DFT results

Formula & System & Method & Remark & Result \\
\hline
a Si dangling bond (backed by three C) with added H near the interface of SiO2 on the polar faces of 4H-SiC & 0.8 Å into the 4H-SiC from interface 1, the Si face, (0001), of 4H-SiC against SiO2 & DFT-r2SCAN & one site in one model; a lower structure may be missing; the same calculation in HSE06 missed its lab check & ΔEr for passivation at EF = (Ec + Ev)/2 of 4H-SiC (atoms exchanged with H2 molecules, negative = exothermic) -1.31 eV \\
near-interface Ga vacancy with added H in an amorphous Al2O3/amorphous InGa3Zn2O8 stack & at a depth of 2.2 Å in amorphous InGa3Zn2O8 from interface 1 & HISS & one site in one model; includes a wider rearrangement of the stack; not checked against measurements & reaction energy of passivation with H2 as the atomic reservoir, EF at midgap of amorphous InGa3Zn2O8 (negative if exothermic) -2.37 eV \\
Sn substituting for Ga together with added H near the amorphous SiO2/amorphous InGaZnO4 interface (structural model 2) & at a depth of 2.5 Å in amorphous InGaZnO4 from interface 1 & DFT-HSE06 & one site in one model; includes a wider rearrangement of the stack; not checked against measurements & reaction energy of passivation with H2 as the atomic reservoir, EF at midgap of amorphous InGaZnO4 (negative if exothermic) -1.35 eV \\
an N dangling bond (backed by three Ga) with added H near the interface of SiO2 on the polar faces of GaN & 1.0 Å into the GaN from interface 2, the N face, (000-1), of GaN against SiO2 & DFT-r2SCAN & one site in one model; a lower structure may be missing; not checked against measurements & defect passivation energy with a reservoir of H2 molecules and a mid-gap Fermi level in GaN (negative for an exothermic reaction) -2.50 eV \\
B_Si–H complex near the Si(001)/SiO2 interface & 3.7 Å from interface 1 on the Si side & DFT-r2SCAN & one site in one model; not checked against measurements & energy of the passivation reaction with respect to free H2 molecules, for a Fermi level at the center of the Si bandgap (negative values exothermic) 0.45 eV \\
an O vacancy with added H near the interface of amorphous HfO2 on amorphous InGa3Zn2O8 & 5.8 Å into the amorphous HfO2 from interface 1 & DFT-HSE06 & one site in one model; a lower structure may be missing; the passivant doesn't stay bonded at the defect; not checked against measurements & reaction energy of passivation with H2 as the atomic reservoir, EF at midgap of amorphous InGa3Zn2O8 (negative if exothermic) -2.05 eV \\
an O vacancy with added H near the interface of amorphous Al2O3 on amorphous InGaZn4O7 & 0.1 Å into the amorphous Al2O3 from interface 1 & DFT-HSE06 & one site in one model; a nearby site is lower; a lower state of another sort isn't counted; a lower structure may be missing; the passivant doesn't stay bonded at the defect; includes a wider rearrangement of the stack; not checked against measurements & reaction energy of passivation with H2 as the atomic reservoir, EF at midgap of amorphous InGaZn4O7 (negative if exothermic) -0.91 eV \\
a Si dangling bond (backed by three Si) with added H near the interface of HfO2 on Si(001) & 0.6 Å into the Si from interface 1, the upper (001) face of Si against HfO2 & DFT-HSE06 & one site in one model; a lower structure may be missing; this method missed its lab check & energy of the passivation reaction with respect to free H2 molecules, for a Fermi level at the center of the Si bandgap (negative values exothermic) -1.02 eV \\
Al substituting for Ga, with H added, near the a-HfO2/a-InGaZnO4 interface & at a depth of 6.4 Å in amorphous InGaZnO4 from interface 1 & DFT-HSE06 & one site in one model; not checked against measurements & reaction energy of passivation with H2 as the atomic reservoir, EF at midgap of amorphous InGaZnO4 (negative if exothermic) -1.82 eV \\
near-interfacial (V_In + 3 H) defect in the a-Al2O3/bixbyite In2O3(001) heterostructure & at a depth of 3.7 Å from interface 1 in bixbyite In2O3 & HISS & one site in one model; not checked against measurements & ΔEr (exothermic if negative) for passivation with H2 molecules as the atom source or sink, at εF = midgap of In2O3 (bixbyite) -8.47 eV \\
Sn substituting for Ga, with H added, near the a-Al2O3/a-InGaZnO4 interface & at a depth of 6.9 Å in amorphous InGaZnO4 from interface 1 & HISS & one site in one model; includes a wider rearrangement of the stack; not checked against measurements & reaction energy of passivation with H2 as the atomic reservoir, EF at midgap of amorphous InGaZnO4 (negative if exothermic) -2.35 eV \\
a Si dangling bond (backed by two Ge and one Si) with added H near the interface of HfO2/SiO2 on Si0.75Ge0.25(001) strained to Si & 0.6 Å into the Si0.75Ge0.25 from interface 4, the lower (001) face of Si0.75Ge0.25 against SiO2 & DFT-HSE06 & one site in one model; a lower structure may be missing; this method missed its lab check & defect passivation energy with a reservoir of H2 molecules and a mid-gap Fermi level in Si0.75Ge0.25 (negative for an exothermic reaction) -1.05 eV \\